DFT results

MACE-MPA-0 (machine-learned potential) gives trigonal Co3 Fe3 Pd2 (P3m1) a ΔH_f of 0.08 eV atom⁻¹.
MACE-MPA-0 (machine-learned potential) predicts that trigonal Cu5 Pt1 Ti4 (P3m1) has a ΔH_f of 0.02 eV atom⁻¹.
PBEsol predicts that Li3MgIr4Zn4 (Cm) has a ΔH_f of -0.17 eV atom⁻¹.
PBEsol predicts that tetragonal Ge1 Hg8 (I4/mmm) has a ΔH_f of 0.08 eV atom⁻¹.
optB86b-vdW gives tetragonal Co1 F3 Tl1 (P4/mmm) a ΔH_f of -1.82 eV atom⁻¹.
HSE06 predicts that Cd2ZnSe2Te (P3m1) (remark: doubtful: it includes the strain energy of another functional's geometry) has a ΔH_f of -0.71 eV atom⁻¹.
PBEsol predicts that tetragonal Ca1 Ge2 Ir1 Mn1 (I-4m2) has a ΔH_f of -0.54 eV atom⁻¹.
r2SCAN gives orthorhombic K2 Pd1 S2 (Cmc21) a ΔH_f of -1.07 eV atom⁻¹.
PBEsol predicts that tetragonal Al1 Mg1 Pd6 (P4/mmm) has a ΔH_f of -0.54 eV atom⁻¹.
MACE-MPA-0 (machine-learned potential) gives orthorhombic Ca1 La2 Mg1 O5 (Immm) a ΔH_f of -3.11 eV atom⁻¹.
WC gives tetragonal Co1 Fe1 Ga1 (I4mm) a ΔH_f of -0.14 eV atom⁻¹.
vdW-DF-cx gives monoclinic Pt3 S4 (C2/m) a ΔH_f of -0.38 eV atom⁻¹.
SevenNet-l3i5+D3(BJ) (machine-learned potential) predicts that monoclinic Br5 Cu3 K2 (C2/m) has a ΔH_f of -0.97 eV atom⁻¹.
PBEsol predicts that rhombohedral Co1 Mo7 (R-3m) (remark: not the ground state) has a ΔH_f of 0.10 eV atom⁻¹.
r2SCAN gives orthorhombic Bi1 Ge1 Se2 Y4 (Imma) (ordering with Imma symmetry, 46% of pairs unlike) a ΔH_f of -1.61 eV atom⁻¹.
PBEsol gives triclinic As2 F2 Fe1 O8 V1 (P-1) a ΔH_f of -1.57 eV atom⁻¹.
r2SCAN predicts that tetragonal Cr5 Cu1 (P4/mmm) has a ΔH_f of 0.44 eV atom⁻¹.
HSE06 predicts that rhombohedral Cd5 Mg2 Se2 Te5 (R3m) (remark: doubtful: it includes the strain energy of another functional's geometry) has a ΔH_f of -0.76 eV atom⁻¹.
HSE06 gives tetragonal Cu1 Ta1 W6 (P4/mmm) a ΔH_f of 0.23 eV atom⁻¹.
r2SCAN gives rhombohedral Au1 Cu2 Fe1 (R-3m) a ΔH_f of 0.16 eV atom⁻¹.
WC gives rhombohedral Sb2 Te3 (R-3c) (remark: doubtful: it includes the strain energy of another functional's geometry) a ΔH_f of 0.02 eV atom⁻¹. As measured, Sb2 Te3 (rhombohedral, R-3m) has a formation enthalpy of -56.5 kJ/mol (298 K).
PBEsol gives orthorhombic Ge1 Si1 Te2 Y4 (Imma) (ordering with Imma symmetry, 62% of pairs unlike) a ΔH_f of -1.17 eV atom⁻¹.
HSE06 predicts that rhombohedral Ba3 Bi2 (R-3c) (remark: doubtful: it includes the strain energy of another functional's geometry) has a ΔH_f of -1.05 eV atom⁻¹.
rVV10 predicts that monoclinic C10H10F6IN2P (C2/m) has a ΔH_f of -0.71 eV atom⁻¹.